| crystal | theory | remark | result |
|---|---|---|---|
| GdAlO3(100) covered by V2AlC(0001) | r²SCAN+rVV10 | this method failed a lab check: work of separation | work of separation 2.32 J/m² |
| LaGaO3(001) covered by GeSe(001) | r²SCAN+rVV10 | - | work of separation 0.72 J/m²; shortest distance across 1.82 Å; interface dipole 0.21 eV |
| AlAs(100) covered by PtS(101) | r²SCAN+rVV10 | - | work of separation 1.60 J/m²; shortest distance across 2.24 Å; interface dipole -0.32 eV |
| P4132 Mo3Al2C(110) on Fm-3m AgCl(110) | r²SCAN+rVV10 | this method failed a lab check: work of separation | work of separation 1.96 J/m² |
| NdGa2(0001) covered by LaMg(111) | r²SCAN+rVV10 | - | work of separation 2.39 J/m²; shortest distance across 2.86 Å; contact potential -1.88 eV |
| F-43m GaSb(110) on Pnma SrGd2O4(001) | r²SCAN+rVV10 | - | work of separation 0.71 J/m²; shortest distance across 1.91 Å; interface dipole 1.26 eV |
| BaAgSb(11-20) covered by SiC(110) (F-43m) | r²SCAN+rVV10 | - | work of separation 1.34 J/m²; shortest distance across 2.19 Å; interface dipole 1.95 eV |
| MgO(100) covered by InGaO3(11-20) | r²SCAN+rVV10 | - | work of separation 1.05 J/m²; shortest distance across 2.19 Å; interface dipole 0.68 eV |
| Mg3Sb2(10-11) covered by ScAl3(100) | r²SCAN+rVV10 | this method failed a lab check: work of separation | work of separation 0.95 J/m² |
| Th2N2Te(101) covered by V2O5(001) | r²SCAN+rVV10 | - | work of separation 0.93 J/m²; shortest distance across 2.45 Å; interface dipole 3.67 eV |
| Si-terminated Ti3SiC2(0001)/W(110) interface | r²SCAN+rVV10 | - | work of separation 4.77 J/m²; work of adhesion (at most twice the metal's surface energy) 4.77 J/m²; contact angle 77 degrees; spacing 2.04 Å |
| tetragonal BaTiO3(110) covered by Se(10-10) | r²SCAN+rVV10 | - | work of separation 0.32 J/m²; shortest distance across 2.57 Å; interface dipole -0.03 eV |
| BaTiSi3O9(11-20) covered by TiO2(101) (I4_1/amd) | r²SCAN+rVV10 | - | work of separation 0.73 J/m²; shortest distance across 1.67 Å; interface dipole 0.00 eV |
| As2Te3(001) covered by Cu2GeS3(010) | r²SCAN+rVV10 | - | work of separation 0.33 J/m²; shortest distance across 2.46 Å; interface dipole 0.45 eV |
| LaCuOS(101) covered by Mg2Sn(111) | r²SCAN+rVV10 | - | work of separation 0.94 J/m²; shortest distance across 2.03 Å; interface dipole -0.06 eV |
| AgMg(110) on MgO(001) (rock salt structure) | r²SCAN+rVV10 | this method failed a lab check: a work of adhesion's change between two substrates | work of separation 0.53 J/m²; work of adhesion (at most twice the metal's surface energy) 0.53 J/m²; contact angle 121 degrees |